{"compound": "alpha-Al2O3", "space_group": "R-3c", "system": "H on O's site, charge +1, no free-carrier scattering, 1e20 defects/cm³, averaged over directions", "method": "r2SCAN + T-matrix and Boltzmann transport", "remark": "this method missed its lab check on dopants that give free carriers; the defect's scattering is probably a little low", "lattice thermal conductivity at 300 K (with only the defect's force-constant change) [W/(m K)]": 34.9}
{"compound": "m-HfO₂", "system": "substitutional Sc impurity at the Hf site (Sc_Hf), q = -1, without phonon-carrier scattering, orientational average", "method": "PBEsol (partly with r2SCAN force constants) + T-matrix and Boltzmann transport", "remark": "the same calculation in r2SCAN missed its lab check on dopants that give free carriers; the defect's scattering is probably a little low; the host's anharmonic force constants fit less well than usual", "lattice thermal conductivity at 300 K (1e17 defects/cm³) [W/(m K)]": 13.1, "lattice thermal conductivity at 300 K (1e18 defects/cm³) [W/(m K)]": 13.1, "lattice thermal conductivity at 300 K (1e19 defects/cm³) [W/(m K)]": 13.0, "lattice thermal conductivity at 300 K (1e20 defects/cm³) [W/(m K)]": 12.3, "lattice thermal conductivity at 300 K (1e21 defects/cm³) [W/(m K)]": 8.88}
{"compound": "4H-SiC", "system": "substitutional Er impurity at the Si site (Er_Si), 4H phase, silicon k position, q = -1, 1×10²⁶ defects/m³, orientation-averaged, no scattering by free electrons or holes", "method": "PBEsol (partly with r2SCAN force constants) + T-matrix and Boltzmann transport", "remark": "the same calculation in r2SCAN missed its lab check on dopants that give free carriers; from a small supercell, whose images affect the defect strongly", "lattice thermal conductivity at 300 K (with only the defect's mass change) [W/(m K)]": 140}
{"compound": "zinc-blende InP", "space_group": "F4̄3m", "system": "substitutional Ge impurity at the P site (Ge_P), net charge -1 per defect, number density 1 x 10^20/cm^3, scattering by free charge carriers excluded", "method": "PBEsol (partly with r2SCAN force constants) + T-matrix and Boltzmann transport", "remark": "the same calculation in r2SCAN missed its lab check on dopants that give free carriers", "lattice thermal conductivity at 300 K (with only the defect's mass change) [W/(m K)]": 40.0}
{"compound": "diamond cubic Si", "system": "H interstitial defect (Hᵢ), -1 charge state, excluding phonon scattering by free carriers", "method": "HSE06 (partly with r2SCAN force constants) + T-matrix and Boltzmann transport", "remark": "the same calculation in r2SCAN missed its lab check on dopants that give free carriers; from a small supercell, whose images affect the defect strongly", "lattice thermal conductivity at 300 K (1e17 defects/cm³) [W/(m K)]": 174, "lattice thermal conductivity at 300 K (1e18 defects/cm³) [W/(m K)]": 173, "lattice thermal conductivity at 300 K (1e19 defects/cm³) [W/(m K)]": 165, "lattice thermal conductivity at 300 K (1e20 defects/cm³) [W/(m K)]": 130, "lattice thermal conductivity at 300 K (1e21 defects/cm³) [W/(m K)]": 75.1}
{"compound": "zincite (ZnO)", "system": "substitutional Na impurity at the Zn site (Na_Zn), defects of charge -1 at 1×10²⁰ cm⁻³, no scattering by free electrons or holes, mean over crystal directions", "method": "PBEsol (partly with r2SCAN force constants) + T-matrix and Boltzmann transport", "remark": "the same calculation in r2SCAN missed its lab check on dopants that give free carriers; the defect's scattering is probably a little low", "lattice thermal conductivity at 300 K (with only the defect's force-constant change) [W/(m K)]": 37.1}
{"compound": "zinc-blende GaAs", "space_group": "F-43m", "system": "Re on Ga's site, neutral, 1e20 defects/cm³", "method": "PBEsol (partly with r2SCAN force constants) + T-matrix and Boltzmann transport", "remark": "the same calculation in r2SCAN missed its lab check; from a small supercell, whose images affect the defect strongly", "lattice thermal conductivity at 300 K (free paths limited by boundaries to 20 nm) [W/(m K)]": 5.15, "lattice thermal conductivity at 300 K (free paths limited by boundaries to 100 nm) [W/(m K)]": 9.97, "lattice thermal conductivity at 300 K (free paths limited by boundaries to 1000 nm) [W/(m K)]": 16.9}
{"compound": "wurtzite BeO", "space_group": "P63mc", "system": "Li on Be's site, charge -1, no free-carrier scattering, averaged over directions", "method": "PBEsol (partly with r2SCAN force constants) + T-matrix and Boltzmann transport", "remark": "the same calculation in r2SCAN missed its lab check on dopants that give free carriers; the defect's scattering is probably a little low", "lattice thermal conductivity at 300 K (1e17 defects/cm³) [W/(m K)]": 371, "lattice thermal conductivity at 300 K (1e18 defects/cm³) [W/(m K)]": 369, "lattice thermal conductivity at 300 K (1e19 defects/cm³) [W/(m K)]": 349, "lattice thermal conductivity at 300 K (1e20 defects/cm³) [W/(m K)]": 245, "lattice thermal conductivity at 300 K (1e21 defects/cm³) [W/(m K)]": 105}
{"compound": "ZnInGaO₄", "space_group": "R3m", "system": "In vacancy, ordered host, 1×10²⁰ defects per cm³ in charge state -3, excluding free-carrier scattering", "method": "r2SCAN + T-matrix and Boltzmann transport", "remark": "this method missed its lab check on dopants that give free carriers; the defect's scattering is probably a little low; the real, disordered material conducts heat much less well; a lower structure may have been missed; this charge state may not be the stable one", "lattice thermal conductivity at 300 K (perpendicular to c) [W/(m K)]": 17.5, "lattice thermal conductivity at 300 K (along c) [W/(m K)]": 14.9}
{"compound": "C", "space_group": "Fd3̄m", "system": "Zn interstitial defect (Znᵢ), charge state -1, 1 unpaired electron, free-carrier scattering neglected", "method": "r2SCAN + T-matrix and Boltzmann transport", "remark": "this method missed its lab check on dopants that give free carriers; leaves out scattering by the defect's spin or reorientation", "lattice thermal conductivity at 300 K (1e17 defects/cm³) [W/(m K)]": 2310, "lattice thermal conductivity at 300 K (1e18 defects/cm³) [W/(m K)]": 2110, "lattice thermal conductivity at 300 K (1e19 defects/cm³) [W/(m K)]": 1350, "lattice thermal conductivity at 300 K (1e20 defects/cm³) [W/(m K)]": 453}
{"compound": "zinc-blende Ge₀.₅Si₀.₅", "space_group": "F4̄3m", "system": "B interstitial defect (Bᵢ), ordered host, 1×10²⁰ defects per cm³ in charge state +1, excluding free-carrier scattering", "method": "PBEsol (partly with r2SCAN force constants) + T-matrix and Boltzmann transport", "remark": "the same calculation in r2SCAN missed its lab check on dopants that give free carriers; from a small supercell, whose images affect the defect strongly; the real, disordered material conducts heat much less well", "lattice thermal conductivity at 300 K (free paths limited by boundaries to 20 nm) [W/(m K)]": 7.19, "lattice thermal conductivity at 300 K (free paths limited by boundaries to 100 nm) [W/(m K)]": 15.1, "lattice thermal conductivity at 300 K (free paths limited by boundaries to 1000 nm) [W/(m K)]": 34.1}
{"compound": "zinc-blende AlSb", "system": "substitutional Si impurity at the Al site (Si_Al), net charge +1 per defect, number density 1 x 10^20/cm^3, scattering by free charge carriers excluded", "method": "HSE06 (partly with r2SCAN force constants) + T-matrix and Boltzmann transport", "remark": "the same calculation in r2SCAN missed its lab check on dopants that give free carriers; the defect's scattering is probably a little low", "lattice thermal conductivity at 300 K (free paths limited by boundaries to 20 nm) [W/(m K)]": 5.66, "lattice thermal conductivity at 300 K (free paths limited by boundaries to 100 nm) [W/(m K)]": 14.9, "lattice thermal conductivity at 300 K (free paths limited by boundaries to 1000 nm) [W/(m K)]": 33.4}
{"compound": "hexagonal GaN", "system": "substitutional As impurity at the Ga site (As_Ga), charge state 0, defect concentration 1×10²⁰ cm⁻³, orientational average", "method": "r2SCAN + T-matrix and Boltzmann transport", "remark": "this method missed its lab check", "lattice thermal conductivity at 300 K (with only the defect's mass change) [W/(m K)]": 238, "lattice thermal conductivity at 300 K (with only the defect's force-constant change) [W/(m K)]": 117}
{"compound": "zinc-blende GaSb", "space_group": "F4̄3m", "system": "substitutional Ge impurity at the Sb site (Ge_Sb), -1 charge state, excluding phonon scattering by free carriers", "method": "r2SCAN + T-matrix and Boltzmann transport", "remark": "this method missed its lab check on dopants that give free carriers; the defect's scattering is probably a little low", "lattice thermal conductivity at 300 K (1e17 defects/cm³) [W/(m K)]": 36.2, "lattice thermal conductivity at 300 K (1e18 defects/cm³) [W/(m K)]": 36.2, "lattice thermal conductivity at 300 K (1e19 defects/cm³) [W/(m K)]": 35.6, "lattice thermal conductivity at 300 K (1e20 defects/cm³) [W/(m K)]": 31.2, "lattice thermal conductivity at 300 K (1e21 defects/cm³) [W/(m K)]": 17.5}
{"compound": "β-Si₃N₄", "system": "substitutional Sn impurity at the Si site (Sn_Si), orientationally averaged, -2 charge state, Sn displaced on relaxation into an interstitial–vacancy-like pair, without phonon–carrier scattering", "method": "PBEsol (partly with r2SCAN force constants) + T-matrix and Boltzmann transport", "remark": "the same calculation in r2SCAN missed its lab check on dopants that give free carriers; the defect's scattering is probably a little low; rough, as it's largely extrapolated to long waves; this method makes the pure crystal's conductivity far too high", "lattice thermal conductivity at 300 K (1e21 defects/cm³) [W/(m K)]": 17.2}
{"compound": "rock-salt MgO", "system": "Fe interstitial defect (Feᵢ), defect density 1e20 cm-3, +1 charge state, 3 unpaired spins, electron-phonon scattering not included", "method": "HSE06 (partly with r2SCAN force constants) + T-matrix and Boltzmann transport", "remark": "the same calculation in r2SCAN missed its lab check on dopants that give free carriers; the defect's scattering is probably a little low; leaves out scattering by the defect's spin or reorientation; rough, as an atom is too loosely held to be harmonic", "lattice thermal conductivity at 300 K (free paths limited by boundaries to 20 nm) [W/(m K)]": 14.1, "lattice thermal conductivity at 300 K (free paths limited by boundaries to 100 nm) [W/(m K)]": 20.3, "lattice thermal conductivity at 300 K (free paths limited by boundaries to 1000 nm) [W/(m K)]": 25.4}